First-principles data

Calculations on LiFePO4 (LFP) [Pnma] (-1% isotropic strain within the (001) plane) with DFT-PBEsol (remark: not the ground state; doubtful: the gap is so narrow that the bands may be crossed or inverted) yield a computed band gap E_g of 0.12 eV.